Simulation summary

Formula, Case, Functional, Remark, Result
"dissociation of adsorbed HCHO into CH₂* and O* on Ru(0001) bearing 1.3 2,4-dimethylpentadienyl per nm²", "1.59 nm² cell, dmpd: 2,4-dimethylpentadienyl", rev-vdW-DF2, this method missed its lab check on clean surfaces' barriers; any barrier to entering the layer is left out, transition-state energy relative to the gas-phase reactant -0.40 eV
surface reaction MoO₂I₂_ads → MoO₂I_ads + I_ads on Mo(321) with 5.4 × 10¹⁴ cm⁻² of preadsorbed I, 1.11 nm² surface supercell, r2SCAN+rVV10//rev-vdW-DF2, "the same calculation in rev-vdW-DF2 missed its lab check on clean surfaces' barriers; the saddle has no imaginary mode on a rigid slab; the layer rearranges into a higher form than its reference, and a lower one may exist", "transition-state energy relative to the gas-phase reactant -3.06 eV; change in transition-state energy from the clean surface, with both energies relative to the gas 4.58 eV"
reaction Ir(acac)3* → Ir(CH₃C(O)CC(CH₃)O)(acac)2* + H* on Ir(111) predosed with 3.1 C₂H₅ per nm², "1.61 nm² cell, acac: acetylacetonate", optB88-vdW//rev-vdW-DF2, "the same calculation in rev-vdW-DF2 missed its lab check on clean surfaces' barriers; the barrier may be too high, as the path starts above the reactants' lowest state; any barrier to entering the layer is left out", transition-state energy relative to the gas-phase reactant -0.65 eV